Relaxed structures from a DFT study of the etch step (*O)2SiF2 + HF(g) + H2O(g) → (*O)SiF3 + *OH + H2O(g) (HF breaking the Si-O back bond, with H2O as the proton's relay; once the site has reacted with 1 HF) on amorphous SiO2 with 4.1 F per nm²

They can include metastable forms, forms that only their symmetry keeps from distorting, and reference structures, such as a clean host or a free molecule. Many lattices were held, and may come from another functional. Learned potentials proposed many of the starting structures, and made any amorphous part.

A slab (8 F, 8 H, 54 O and 29 Si atoms), relaxed in r2SCAN+rVV10 with the first 34 atoms held:
99
Lattice="12.0481 0 0 -0.1842 12.0409 0 0 0 25" pbc="T T F"
H 6.495 8.504 6
H 1.397 2.37 6.221
H 5.891 4.253 6.189
H 11.44 11.547 6.235
O 0.269 11.591 6.618
O 0.771 2.226 6.933
O 8.161 3.645 7.092
H 10.633 4.226 7.212
Si 6.606 3.958 7.436
Si 6.571 8.685 7.449
Si 0.771 0.764 7.654
O 7.192 10.182 7.744
H 2.94 4.14 7.884
Si 9.444 3.98 8.027
O 5.941 2.668 8.148
O 7.549 7.546 8.092
O 5.076 8.57 8.086
O 2.237 0.405 8.21
O 6.488 5.182 8.481
O 9.145 0.083 8.704
O 11.695 0.874 8.784
O 9.067 5.368 8.81
O 3.884 10.753 8.875
O 9.703 2.679 8.951
Si 7.654 6.183 8.968
Si 7.948 10.878 9.001
Si 3.326 0.06 9.347
Si 10.2 1.178 9.301
Si 4.285 9.267 9.312
O 8.806 9.659 9.647
O 2.968 8.441 9.835
O 6.863 11.426 10.101
O 5.329 9.28 10.562
O 2.308 11.819 10.685
Si 2.941 4.272 9.35
O 2.965 5.869 9.497
Si 5.336 2.523 9.636
O 4.482 1.15 9.662
O 4.316 3.712 9.998
O 1.713 3.576 10.178
O 7.36 6.456 10.538
O 6.6 2.685 10.635
Si 2.858 7.025 10.591
O 10.249 1.031 10.903
Si 9.279 9.534 11.198
O 1.441 6.805 11.347
O 10.83 9.887 11.394
O 4.158 7.038 11.577
Si 1.27 3.249 11.719
Si 7.157 11.54 11.71
O 11.708 3.068 11.771
O 9.003 8.055 11.767
Si 7.54 2.557 11.94
O 9.051 3.14 11.884
Si 4.984 8.41 11.921
Si 10.38 2.183 12.044
Si 7.691 7.136 11.962
Si 2.043 0.271 12.149
O 8.405 10.589 12.052
O 7.71 0.985 12.181
O 2.006 1.893 12.235
O 0.358 11.777 12.314
O 6.426 7.998 12.508
O 1.67 4.533 12.653
Si 11.627 10.42 12.694
Si 1.211 6.087 12.786
O 5.983 11.139 12.759
O 4.019 9.252 12.901
F 4.212 3.249 13.091
O 8.019 6.045 13.107
O 0.595 9.226 13.09
O 6.796 3.263 13.188
O 11.727 6.145 13.349
O 2.798 11.616 13.275
O 10.412 1.477 13.482
O 2.031 7.053 13.823
O 10.646 10.874 13.899
Si 5.46 3.61 13.962
Si 3.431 10.3 13.989
Si 1.293 8.434 14.327
F 5.385 5.119 14.359
Si 6.125 11.084 14.391
Si 10.703 0.316 14.582
Si 8.309 6.147 14.688
F 7.133 9.94 14.766
Si 11.33 6.569 14.879
O 2.373 9.479 14.919
O 4.641 10.795 14.942
O 9.749 6.789 14.986
O 6.939 0.376 15.06
F 0.069 0.638 15.214
H 6.368 1.109 15.32
F 5.379 2.744 15.281
F 8.228 4.691 15.281
O 0.098 7.914 15.304
F 7.239 7.026 15.416
H 8.68 0.381 15.568
O 9.631 0.332 15.76
F 11.745 5.396 15.844

A slab (8 F, 8 H, 54 O and 29 Si atoms), relaxed in r2SCAN+rVV10 with the first 34 atoms held:
99
Lattice="12.0481 0 0 -0.1842 12.0409 0 0 0 25" pbc="T T F"
H 6.495 8.504 6
H 1.397 2.37 6.221
H 5.891 4.253 6.189
H 11.44 11.547 6.235
O 0.269 11.591 6.618
O 0.771 2.226 6.933
O 8.161 3.645 7.092
H 10.633 4.226 7.212
Si 6.606 3.958 7.436
Si 6.571 8.685 7.449
Si 0.771 0.764 7.654
O 7.192 10.182 7.744
H 2.94 4.14 7.884
Si 9.444 3.98 8.027
O 5.941 2.668 8.148
O 7.549 7.546 8.092
O 5.076 8.57 8.086
O 2.237 0.405 8.21
O 6.488 5.182 8.481
O 9.145 0.083 8.704
O 11.695 0.874 8.784
O 9.067 5.368 8.81
O 3.884 10.753 8.875
O 9.703 2.679 8.951
Si 7.654 6.183 8.968
Si 7.948 10.878 9.001
Si 3.326 0.06 9.347
Si 10.2 1.178 9.301
Si 4.285 9.267 9.312
O 8.806 9.659 9.647
O 2.968 8.441 9.835
O 6.863 11.426 10.101
O 5.329 9.28 10.562
O 2.308 11.819 10.685
Si 2.938 4.271 9.352
O 2.967 5.868 9.5
Si 5.336 2.52 9.635
O 4.485 1.146 9.658
O 4.307 3.701 10.01
O 1.702 3.58 10.174
O 7.349 6.483 10.523
O 6.598 2.682 10.633
Si 2.86 7.025 10.594
O 10.248 1.036 10.903
Si 9.279 9.539 11.199
O 1.448 6.799 11.359
O 10.83 9.893 11.387
O 4.159 7.042 11.578
Si 1.27 3.25 11.719
Si 7.158 11.548 11.709
O 11.708 3.072 11.783
O 9.003 8.062 11.777
Si 7.529 2.565 11.945
O 9.042 3.141 11.874
Si 4.994 8.405 11.926
Si 10.373 2.189 12.046
Si 7.699 7.128 11.955
Si 2.044 0.277 12.147
O 8.41 10.601 12.05
O 7.698 0.992 12.192
O 2.025 1.902 12.23
O 0.351 11.797 12.304
O 6.43 7.972 12.523
O 1.696 4.525 12.656
Si 11.633 10.432 12.682
Si 1.228 6.076 12.798
O 5.988 11.134 12.757
O 4.04 9.248 12.919
O 8.06 5.97 13.012
O 0.611 9.242 13.07
O 6.768 3.296 13.177
O 2.777 11.596 13.27
O 11.744 6.114 13.365
O 10.407 1.473 13.477
F 4.549 2.026 13.599
O 2.026 7.059 13.836
F 4.627 4.559 13.942
O 10.656 10.874 13.895
Si 3.423 10.297 13.991
Si 5.445 3.234 14.058
Si 1.283 8.444 14.317
Si 6.103 11.09 14.385
Si 8.57 5.691 14.501
Si 10.705 0.316 14.576
F 9.146 4.23 14.596
F 7.088 9.928 14.779
Si 11.333 6.568 14.885
O 2.366 9.478 14.923
O 6.909 0.411 15.018
O 9.73 6.718 14.955
O 4.622 10.815 14.95
F 0.064 0.642 15.22
O 0.064 7.943 15.278
H 8.677 0.374 15.527
F 7.351 5.784 15.486
F 5.794 2.991 15.572
O 9.621 0.322 15.747
H 6.392 0.915 15.655
F 11.776 5.442 15.892

A slab (8 F, 8 H, 54 O and 29 Si atoms), relaxed in r2SCAN+rVV10 with the first 34 atoms held:
99
Lattice="12.0481 0 0 -0.1842 12.0409 0 0 0 25" pbc="T T F"
H 6.495 8.504 6
H 1.397 2.37 6.221
H 5.891 4.253 6.189
H 11.44 11.547 6.235
O 0.269 11.591 6.618
O 0.771 2.226 6.933
O 8.161 3.645 7.092
H 10.633 4.226 7.212
Si 6.606 3.958 7.436
Si 6.571 8.685 7.449
Si 0.771 0.764 7.654
O 7.192 10.182 7.744
H 2.94 4.14 7.884
Si 9.444 3.98 8.027
O 5.941 2.668 8.148
O 7.549 7.546 8.092
O 5.076 8.57 8.086
O 2.237 0.405 8.21
O 6.488 5.182 8.481
O 9.145 0.083 8.704
O 11.695 0.874 8.784
O 9.067 5.368 8.81
O 3.884 10.753 8.875
O 9.703 2.679 8.951
Si 7.654 6.183 8.968
Si 7.948 10.878 9.001
Si 3.326 0.06 9.347
Si 10.2 1.178 9.301
Si 4.285 9.267 9.312
O 8.806 9.659 9.647
O 2.968 8.441 9.835
O 6.863 11.426 10.101
O 5.329 9.28 10.562
O 2.308 11.819 10.685
Si 2.939 4.274 9.352
O 2.975 5.87 9.502
Si 5.336 2.518 9.638
O 4.483 1.146 9.657
O 4.305 3.698 10.008
O 1.699 3.59 10.175
O 7.348 6.484 10.524
O 6.591 2.672 10.646
Si 2.871 7.026 10.597
O 10.257 1.042 10.905
Si 9.276 9.532 11.197
O 1.459 6.799 11.363
O 10.832 9.886 11.373
O 4.169 7.048 11.579
Si 1.266 3.258 11.718
Si 7.157 11.546 11.71
O 11.702 3.084 11.786
O 9.008 8.055 11.776
O 9.035 3.152 11.876
Si 4.998 8.414 11.931
Si 10.365 2.206 12.034
Si 7.523 2.56 11.961
Si 7.696 7.127 11.957
Si 2.045 0.282 12.144
O 8.404 10.588 12.053
O 7.741 0.986 12.177
O 2.011 1.904 12.225
O 0.348 11.799 12.309
O 6.438 7.987 12.527
O 1.689 4.525 12.662
Si 11.653 10.414 12.656
Si 1.237 6.079 12.801
O 5.975 11.16 12.751
O 4.037 9.254 12.916
O 8.052 5.973 13.021
O 0.635 9.235 13.047
O 6.779 3.266 13.206
O 2.771 11.603 13.267
O 11.75 6.129 13.362
O 10.4 1.487 13.476
F 4.49 2.098 13.625
F 4.626 4.628 13.608
O 2.035 7.057 13.845
O 10.667 10.838 13.879
Si 5.398 3.322 14.011
Si 3.438 10.313 13.99
Si 1.303 8.45 14.31
Si 6.072 11.286 14.387
Si 10.627 0.279 14.511
Si 8.556 5.735 14.521
F 9.109 4.269 14.66
O 6.659 0.702 14.927
Si 11.335 6.595 14.875
O 9.734 6.759 14.94
O 2.375 9.49 14.919
F 7.158 10.238 14.889
O 4.626 10.849 14.939
H 7.6 0.823 15.15
F 11.916 0.635 15.349
O 0.067 7.971 15.264
O 9.323 0.212 15.478
F 7.352 5.899 15.509
F 5.637 3.374 15.551
H 8.901 11.37 15.787
F 11.771 5.477 15.893
